cubic molybdenum (Mo) in Im-3m, #229, substitutional Ti-P pair (both on Mo sites), supercell of 108 sites, pair distance 4.46 Å, ideal sites 4.46 Å apart, 2 shared host neighbours by RPBE on rescaled r2SCAN geometries (remark: the same calculation in r2SCAN missed its lab check on indium's pairs in Cu and Ag) → binding energy (positive for attraction) -0.021 eV
hexagonal ruthenium (Ru) in P63/mmc, #194, W_Ru-H_i pair, 96-site cell, d_pair = 4.51 Å, 1 host neighbor in common, CN(H–Ru) = 6 by PBEsol on rescaled r2SCAN geometries (remark: not checked against measurements) → binding energy (positive for attraction) 0.009 eV